Calculated properties

GGA-PBEsol run on W (Im-3m), randomly placed Ta atoms on W sites, 12.0 per 100 lattice sites finished: typical spacing from one tantalum atom to the closest other tantalum atom = 2.96 angstrom, typical nearest-neighbor distance from Ta to W = 2.73 angstrom, typical spacing from one tungsten atom to the closest other tungsten atom = 2.71 angstrom